Crystal, Case, Theory, Remark, Net spin moment (charge -5) [μB]
ferroelectric orthorhombic hafnium dioxide, nearest-neighbor Ti_Hf–V_Hf pair, HSE06, Ti_Hf–v_Hf(-5) may not be converged; Ti_Hf–v_Hf can rearrange into a lower defect, 1